Crystal	Case	Theory	Remark	Lattice constant a [Å]
ZB ZnS containing 8.33% calcium (cation basis)	stress-free, one quasi-random Zn44Ca4S48 cell	r2SCAN+rVV10	not checked against measurements	5.438